WC predicts that RbCd4P2As (#166) has an elastic stiffness constant C33 of 64.62 GPa, an elastic stiffness constant C44 of 22.61 GPa and a Voigt-Reuss-Hill Poisson ratio ν_VRH of 0.292. HSE06 hybrid DFT predicts that La8As5S3 (R-3m) has an elastic stiffness constant C33 of 116.3 GPa, an elastic stiffness constant C44 of 61.85 GPa, a Voigt-Reuss-Hill Poisson ratio ν_VRH of 0.244, a speed of sound (longitudinal, polycrystalline) of 4.818 km s⁻¹, a speed of sound (shear waves, polycrystal) of 2.803 km s⁻¹ and a θD from elastic constants of 305.3 K.